formula & symmetry & case & method & remark & result & measured \\
\hline
TiSnS2Se2 & P3m1 & neutral Se vacancy (site 1 of 2), 24-atom cell & PBE+D3(BJ) & doubtful & electronic density of states near the Fermi level (within about 0.4 eV) 0.355 states/eV per atom & - \\
As$_{2}$Ga$_{2}$InSb & P3m1, trigonal & neutral Ga-on-As antisite defect (next to 3 Ga and 1 In), periodic cell with 24 atoms & GGA-PBEsol & - & mean outward NN displacement Δr around the defect -0.055 Å; largest displacement magnitude among host-lattice atoms 0.083 Å & - \\
WP & P63mc & (10-10) surface, 7.8 Å film & WC & - & work function 4.76 eV & - \\
2H-SSeW & - & 2D sheet, layer count 3 & rev-vdW-DF2 & - & CBM effective mass 0.61 mₑ & - \\
C$_{3}$NbTa$_{5}$ & Cm, monoclinic & - & MACE-MPA-0 (machine-learned potential) & - & elastic Debye temperature θ$_{D}$ 398.6 K & - \\
Al$_{3}$AuLa & I4mm, tetragonal & - & GGA-PBE & doubtful: it includes the strain energy of another functional's geometry & formation energy -0.67 eV per atom & - \\
COSSi$_{2}$(010) slab & Cc, monoclinic & film thickness 12.3 Å & GGA-PBE & - & calculated E$_{g}$ 2.01 eV & - \\
BrClH$_{8}$I$_{2}$Li$_{4}$O$_{4}$ & Pm, monoclinic & - & GGA-PBEsol & - & formation energy -1.32 eV per atom & - \\
ordered Sc$_{0.5}$In$_{0.5}$N(010) slab & Pmmn, orthorhombic & film thickness 9.0 Å & PET-MAD-S 1.6 (machine-learned potential) & - & E$_{surf}$ 1.11 J m-2 & - \\
NaCl-type CHf(110) slab & - & film thickness 4.9 Å & PET-OMat-S (machine-learned potential) & - & E$_{surf}$ 3.52 J m-2 & CHf (phase not stated): mean surface energy = 2.13 J/m² (1723 K, multiphase equilibrium) \\
hcp Cu & P63/mmc & - & r2SCAN meta-GGA & - & electronic density of states near the Fermi level (within about 0.2 eV) 0.318 states/eV per atom; mean Fermi speed 10.01 10⁵ m/s & - \\
ordered YbSe$_{0.75}$S$_{0.25}$ & Pm$\bar{3}$m, cubic & - & r2SCAN+rVV10 & 4f levels left out & calculated E$_{g}$ 2.27 eV & - \\